DFT results

1. the reaction Al(CH3CH(CH2)CH3)Cl* → Al(CH3CH(CH2)CH3)* + Cl* on Al-terminated Ni2Al3(10-11): rev-vdW-DF2 length of the breaking Al-Cl bond in the transition state 2.88 Å, TS imaginary mode frequency with a frozen slab (absolute value) 22 cm-1, Bader charge on the adsorbate in the transition state (net) -0.46 e, ΔE_ZPE‡ for the forward reaction 0.00 eV